| crystal | space group | system | method | remark | result |
|---|---|---|---|---|---|
| single Nb-for-Ti substitution 1.3 Å deep in the Si-terminated C49-TiSi2(021) slab | - | lattice constants in the order a < c < b | BEEF-vdW on rescaled rev-vdW-DF2 geometries | the same calculation in rev-vdW-DF2 missed its lab check on pure metals; the real surface would probably be partly covered by its own adatoms | substitutional formation energy E_form (Nb supplied by solid niobium, Ti removed to solid titanium) 0.19 eV; segregation energy relative to the equivalent site 4.5 Å below the surface (negative if this site is favored) -0.07 eV |
| bcc elemental iron | Im-3m, no. 229 | gallium on a lattice site | GGA-PBEsol | the same calculation in RPBE missed its lab check | one third of the trace of the isotropic elastic dipole tensor, Tr(P)/3 (positive if the defect expands the lattice) 2.7 eV |
| aluminium arsenide (AlAs) | - | tellurium-vacancy pair (Te_As–V_Al), charge-state-specific ground-state geometry | r²SCAN | the spin is unsure; not checked against measurements | P_min (q = 0), lowest principal value of the elastic dipole tensor P_ij (P > 0 for expansion) -0.7 eV; middle principal value of the elastic dipole tensor P_ij at q = 0 (positive = expands the crystal) -0.5 eV; maximum eigenvalue of the elastic dipole tensor P_ij for q = 0 (positive = expansive) 3.6 eV |
| aqueous HF2⁻ etching of the Si–Si bond in SiF3-SiH2PH2, a cluster model of P-doped Si | - | 3 additional explicit H₂O, etchant at 1 mol L⁻¹, associative reaction path | ωB97M-V/SMD//B3LYP-D4 | this method missed its lab check | E_el(product complex) − E_el(separated reactants) -225.2 kJ/mol |
| anatase titania | I41/amd, no. 141 | yttrium on the titanium site, spin state with total moment 1 μB for defect charge 0 and 0 μB for defect charge -1 | r²SCAN | the same atoms are lower as another defect; this method missed its lab check | charge-state transition level (1-/0) referenced to the VBM 0.26 eV; charge-state transition level (1-/0) under the CBM 2.26 eV |
| a-InGaZnO4 (6.9 OH/nm²) | - | band of the Hf-Cl stretch of Cl bonded to Hf (one mode per cell) at the reacting site after the step O-H* + O-HfCl3* → (O)2HfCl2* + HCl (earlier: HfCl4 binds at O-H and loses Cl as HCl), cell area 1.2 nm² | GGA-PBEsol | not checked against measurements; one small patch, and a learned potential made the glass; the product may have lower forms; less sure, as it couples to atoms that were held | integrated IR absorption intensity per cell, polarised along the surface normal 1.4 km/mol |
| reaction Ru(C2H5)Cp(CO)2* → Ru(C2H5)(CO)2* + (Cp)* on Ru(10-15) precovered with 11.8 H per nm² | - | surface cell area 1.69 nm² | rev-vdW-DF2 | the barrier may be too high, as the path starts above the reactants' lowest state; DFT didn't follow the whole path | Ru-C bond length in the transition state (breaking bond) 2.19 Å; imaginary frequency of the transition state (magnitude, rigid slab) 66 cm-1; transition-state net Bader charge of the adsorbate -0.86 e; ΔZPE‡ (forward) -0.05 eV |
| H2O2/HF(aq) oxidation of GeH3-H (Ge-H bond) | - | one-step oxidation by 1 molar preassociated etchant with 3 added explicit waters | ωB97M-V/SMD//B3LYP-D4 | this method missed its lab check; probably too high, as this functional overestimates saddles with a long O-O bond | ΔG‡ relative to separated reactants (Ge-O and H-O forming, Ge-H and O-O breaking, 25 °C) 154.2 kJ/mol |
| aqueous reaction of the OH⁻ ion with TiF3-NHTi(OH)3 (a model cluster for the oxidised surface of titanium nitride) that breaks the Ti–N bond | - | 3 extra explicit H2O, [etchant] = 1 M, hydrolysis pathway | LC-ωPBE-D3(BJ)/SMD//B3LYP-D4 | this method missed its lab check; includes the metal's uptake of water; the metal may hold too few waters; forms with a further bridge, which can be much lower, were left out | Gibbs energy change ΔG for forming the prereaction complex from the separated reactants at 25 °C -138.5 kJ/mol; Gibbs free energy change from the separated reactants to the product complex at 25 °C -187.8 kJ/mol |
| GaAlAs2 (P-4m2) with Si on 6.25% of the Ga sites (6.8×10²⁰ cm⁻³) | - | ordered alloy, periodic array of neutral dopants, at the undoped r2SCAN lattice, no spin-orbit coupling | r²SCAN | the same calculation in HSE06 missed its lab check; the band is ill-defined at some k-points; the sampled k-points may miss some valleys | Fermi energy E_F above the valence-band maximum (VBM) 1.829 eV; optical band gap widening 0.314 eV; optical effective mass of electrons m*_opt 0.341 m_0; unscreened plasma energy ħω_p 1.66 eV |
| beta-gallia | C2/m, no. 12 | zirconium-oxygen pair (Zr_Ga–O_i), charge 0, spin 1/2, on the Ga site with 6 O at a mean 2.00 Å, about C1 symmetry, nucleus: O with 3 Ga at 1.84 to 1.94 Å, 2.19 Å from the atom with the most spin | DD-PBE0 on HSE06 geometries | this charge is never the stable one | ¹⁷O isotropic hyperfine coupling constant -45.9 MHz; anisotropic part b of the ¹⁷O hyperfine interaction (A∥ = a_iso + 2b) -22.4 MHz; e²qQ/h for ¹⁷O 4.66 MHz; integrated spin magnetization in the atom's Voronoi volume 0.123 electrons |
| reactant complex of the gas-phase abstraction Sc(Me-amd)Cp2 + CH3 → Sc(CH3NC(CH3)NCH2)Cp2 + CH4 | - | doublet; Me-amd: N,N'-dimethylacetamidinate | ωB97M-V//ωB97X-D3(BJ) | not checked against measurements | 298 K enthalpy referenced to the isolated reactants -6.6 kJ/mol |
| solid Cr(C15H39N4Si3) (C15H39N4Si3 has SMILES C[Si](C)(C)[N-]CCN(CC[N-][Si](C)(C)C)CC[N-][Si](C)(C)C) | - | molecular crystal, space group P21/c, 4 formula units per primitive cell | PBE0-D4//rev-vdW-DF2 | the same calculation in rev-vdW-DF2 missed its lab check on differences between like compounds | sublimation energy at 0 K without ZPE 100.9 kJ/mol; sublimation enthalpy at 298 K, estimated as the static lattice energy magnitude minus 2RT 95.9 kJ/mol; ΔE_disp (D4 part of the static sublimation energy) 130.7 kJ/mol |
| gallium(III) arsenide (GaAs) | - | rhodium on the gallium site, spin state with total moment 2 μB for defect charge 0 and 3 μB for defect charge -1 | HSE | the spin is unsure; the carrier changes its orbital on the way; such barriers missed their lab check, and real ones can be far lower | classical electron trapping barrier from configuration-coordinate potential energy curves, defect charge 0 before capture 0.47 eV; Marcus electron-capture barrier, q = 0 0.50 eV; Marcus barrier for hole capture in charge state -1 0.44 eV |
| Ge–H bond of the SiGe model cluster GeH2(SiH3)–H oxidized by aqueous CH3C(O)OOH in the presence of HF | - | one-step oxidation by 1 molar preassociated etchant with 3 added explicit waters | LC-ωPBE-D3(BJ)/SMD//B3LYP-D4 | this method missed its lab check; B3LYP-D4 and ωB97M-V disagree, so the saddle may be misplaced; ωB97M-V's barriers for Ge and SiGe are far above those from measured etch rates | ΔG‡ at 25 °C (maximum rise in G from the reactants or any prior minimum) 148.2 kJ/mol; per-bond log10 TST rate (rate in s⁻¹) for 1 M preassociated etchant at T = 25 °C -13.2 |
| the reaction CH3CH2I* → C2H5* + I* on Rh(111) precovered with 2.5 Me-amd per nm² | - | 1.57 nm² cell, Me-amd: N,N'-dimethylacetamidinate | optB88-vdW//rev-vdW-DF2 | the same calculation in rev-vdW-DF2 missed its lab check on clean surfaces' barriers; any barrier to entering the layer is left out | transition-state energy relative to the gas-phase reactant -0.72 eV |
| [Hg(NO3)(OH)(H2O)2] species in an aqueous medium | - | distorted seesaw, singlet, ligand bound by 1 O; ligand, in any protonation state: nitrate | B3LYP-D4/C-PCM with no outer waters | - | O–H bond length of the H with the most positive partial charge 0.970 Å; zero point energy E_ZP 193.7 kJ/mol; CN(Hg) 4 |
| monoclinic (P21/c) ZrO2 with S on 3.12% of the anion sites | - | fully relaxed Zr32O62S2 supercell | HSE06 on r2SCAN+rVV10 geometries | not checked against measurements | highest occupied level relative to that of the polar Pca2_1 phase, aligned at the anions -0.01 eV; CBM position referenced to the CBM of the polar Pca21 phase, using anion alignment -0.02 eV |
| EtOH adsorbed on amorphous Si3N4 with 4.3 F and 4.3 NH per nm² | - | coverage 0.86 per nm², intact | r2SCAN+rVV10 | one small patch, and a learned potential made the glass; the surface is metastable, as it has a lower form | Bader charge on the adsorbate (net, positive for electron loss) -0.03 e; ΔE_vac on adsorption -0.57 eV |
| surface reaction SiHOC(CH3)(CHC(CH3)(O))_ads → acac_ads + SiH_ads on Pt(111) | - | acac: acetylacetonate | r2SCAN+rVV10//rev-vdW-DF2 | the same calculation in rev-vdW-DF2 missed its lab check | activation energy from the adsorbed reactant 1.05 eV |
| Mo((CH3)3CN)2(N(CH3)2)2* → Mo((CH3)3CN)2(N(CH3)2)* + N(CH3)2* on Mo(110) with 4.6 CO/nm² preadsorbed | - | surface cell area 1.75 nm² | r2SCAN+rVV10//rev-vdW-DF2 | the same calculation in rev-vdW-DF2 missed its lab check on clean surfaces' barriers; any barrier to entering the layer is left out | transition-state energy relative to the gas-phase reactant -4.37 eV |
| hydroxylated α-Al2O3(0001), with 15.3 bridging OH per nm² | - | reaction O-H* + GeH4 → O-GeH3* + H2 (first ligand exchange), 1.37 nm² cell | transition-state theory on RPBE//r2SCAN+rVV10 | r2SCAN+rVV10 missed its lab check on barriers | log_10 r for barrier crossing from the gas phase (r in s⁻¹ per unoccupied site, p = 1 Torr, T = 100 °C) -31.8; log_10 r for barrier crossing from the gas phase (r in s⁻¹ per unoccupied site, p = 1 Torr, T = 200 °C) -24.7; log_10 r for barrier crossing from the gas phase (r in s⁻¹ per unoccupied site, p = 1 Torr, T = 300 °C) -20.0; log_10 r for barrier crossing from the gas phase (r in s⁻¹ per unoccupied site, p = 1 Torr, T = 400 °C) -16.7 |
| aluminium phosphide (AlP) | F-43m, no. 216 | fully relaxed (111)[-1-12] shear deformation | r²SCAN | - | τ_true(γ = 1.4%) 0.60 GPa; τ_true(γ = 3.5%) 1.55 GPa; τ_true(γ = 7%) 3.26 GPa; τ_true(γ = 10.5%) 5.09 GPa; τ_true(γ = 14%) 7.02 GPa; τ_true(γ = 17.5%) 8.99 GPa |
| NH3* + I* → NH2* + HI* step on the (0001) surface of Ti5Si3 with mixed Si/Ti termination | - | - | harmonic transition-state theory on r2SCAN+rVV10//rev-vdW-DF2 | the same calculation in rev-vdW-DF2 missed its lab check on barriers; run without spin, with rev-vdW-DF2's change with spin added; the program warned about an electronic state; the saddle has no imaginary mode on a rigid slab; the barrier may be too low, as DFT didn't follow the whole path; a much lower path may exist | log10(k_f/s⁻¹) at 200 °C, per site at unit coverages -13.7; log10(k_f/s⁻¹) at 300 °C, per site at unit coverages -9.1; log10(k_f/s⁻¹) at 400 °C, per site at unit coverages -5.9; log10 of the reverse rate coefficient in s⁻¹ per surface site at 300 °C, for unit coverages of the reacting species 6.1 |
| Si-H bond scission in Si(OSiH3)2(SiH3)-H by water, helped by H3PO4, in aqueous solution (cluster model of native silicon oxide) | - | 3 additional explicit H₂O, etchant at 1 mol L⁻¹, associative reaction path | ωB97M-V/SMD//B3LYP-D4 | this method missed its lab check | Gibbs energy change ΔG for forming the prereaction complex from the separated reactants at 25 °C 29.5 kJ/mol; Gibbs energy change at 25 °C on going from the separated reactants to transition state 1 (Si-O formation accompanied by 2 H transfers) 91.7 kJ/mol; Gibbs free energy of the intermediate (adduct) relative to the separated reactants at 25 °C 72.5 kJ/mol; Gibbs free energy of TS2 (Si–H bond cleavage with H transfer) relative to the separated reactants at 25 °C 103.0 kJ/mol; Gibbs free energy change from the separated reactants to the product complex at 25 °C -52.6 kJ/mol |
| aqueous cleavage of the Si-Si bond of Si(OH)-Si across the dimer of a nine-atom cage cut from Si(100) and capped with H (a cluster model of silicon) by F⁻ | - | 3 additional explicit H₂O, etchant at 1 mol L⁻¹, associative reaction path | ωB97M-V/C-PCM//B3LYP-D4 | this method missed its lab check; the change with temperature is unreliable | base-10 logarithm of the per-bond Eyring rate in s⁻¹ at 80 °C and an etchant concentration of 1 mol L⁻¹ 6.5 |
| GaAl7N8 | Cm | Ca on Ga's site, an ordered alloy, in the growth that favours it most, with chemical potentials relative to the elements of -1.25 eV for Ca and -0.27 eV for Ga | r2SCAN with HSE06 band edges + a polaron self-interaction correction | not converged with the cell's size; not checked against measurements | formation energy at the VBM for charge state 0 3.56 eV |
| clean Cu(110) surface after addition of 11.2 Cl/nm² | - | recoil ejection of Cu from the surface, kick along the outward normal to the Cu atom, which has 3 Cu-Cu and 3 Cu-Cl bonds to the surface and lies 0.84 Å below the highest atom, 0.72 nm² cell at 0 K, one trajectory after a recoil of 4.862 eV, the departing fragment being the kicked atoms with any ligands that hung on them, less any that have broken away | r2SCAN molecular dynamics | - | E_⊥ of the departing fragment at 155.77 fs 0.91 eV; E_⊥ of the departing fragment at 200.43 fs 0.07 eV; E_⊥ of the departing fragment at 262.94 fs 0.25 eV |
| non-crystalline Ga-Zn oxide of metal composition Ga:Zn = 2:1 | - | O atom (bonded to 2 Ga and 1 Zn; 2.91 Å from the defect) at interstitial H (charge -1; as H on metal; nearest metals Ga at 1.5 Å, Ga at 2.6 Å, Ga at 2.8 Å, Ga at 3.1 Å and Zn at 3.1 Å) | r²SCAN | not checked against measurements; a learned potential made the glass; usually not the lowest form at this charge; includes a lasting rearrangement of the glass; without the cell's charged background, about 0.2 eV higher per unit of positive charge; with the core hole its sign may differ | initial-state oxygen 1s core-electron binding energy minus its mean value in the film without defects 0.04 eV; initial-state O 1s core-level binding energy shift relative to the same atom in the defect-free structure -0.18 eV |
| monoclinic hafnium dioxide | P21/c, no. 14 | aluminum-yttrium pair (Al_Hf–Y_Hf), charge -1, spin 1/2, about C1 symmetry, nucleus: Hf with 7 O at 2.07 to 2.21 Å, 3.17 Å from the atom with the most spin | HSE | this charge is never the stable one; the isotropic part lacks core polarization | principal component of A(¹⁷⁷Hf) with the smallest absolute value -8.02 MHz; principal component of A(¹⁷⁷Hf) with the second-largest magnitude -8.32 MHz; ¹⁷⁷Hf HFC principal value A_ii (greatest in magnitude) -9.31 MHz |
| bare (110)-oriented W | - | band of the C-O stretch of O bonded to C and W (one mode per cell) at the reacting site after the step Mo(CO)6 → Mo(CO)5* + CO*, cell area 1.1 nm² | rev-vdW-DF2 | such values missed their lab check in r2SCAN+rVV10; the product may have lower forms | vibrational frequency in the harmonic approximation 1173 cm-1 |
| dissociation of MoF3* into MoF2* and F* on Si-terminated hexagonal MoSi2(10-11) | - | - | harmonic transition-state theory on r2SCAN+rVV10//rev-vdW-DF2 | the same calculation in rev-vdW-DF2 missed its lab check on barriers; the saddle has no imaginary mode on a rigid slab; the path may not begin at the reactant's pose | log10 of the reverse rate coefficient in s⁻¹ per surface site at 300 °C, for unit coverages of the reacting species 7.2 |